At the HISS level, a Si dangling bond (backed by three Si, a centre of the Pb family) near the interface of Si₀.₇₅Ge₀.₂₅(110)/SiO₂ interface with Si₀.₇₅Ge₀.₂₅ pseudomorphically strained to Si (0.7 Å into the Si0.75Ge0.25 from interface 2, total charge 0, reaction: Si-H + H′2 → Si-H′ + HH′) (remark: one path at one site in one model; the same calculation in HSE06 missed its lab check) shows an energy of the reaction's starting structure, taking the isolated uncharged passivated site plus H₂ in vacuum as zero of 0.57 eV, an E(TS) w.r.t. isolated passivated site (q = 0) + gas-phase H₂ of 3.23 eV and a relative energy of the final state (zero = neutral passivated site alone + H₂ gas) of 0.57 eV.